First-principles data

compound; system; method; remark; quadrupole coupling C_Q of ¹⁷O [MHz]; field-gradient asymmetry η
amorphous InGaZnO4 generated with a cooling rate of 270 K/ps; "O atom (bonded to 1 Ga and 3 Zn; to 1 Ga and 2 Zn without the defect; 2.84 Å from the defect) at interstitial H (charge -1; as a hydroxyl; nearest metals Ga at 2.6 Å, Zn at 2.6 Å, Ga at 2.7 Å, Zn at 2.7 Å and In at 3.0 Å)"; r2SCAN; "such values missed their lab check; a learned potential made the glass; it may ionize in a larger cell; metals trap two of the electrons, and in HSE06 such forms are almost never as stable as charge +1; includes a lasting rearrangement of the glass"; -1.80; 0.62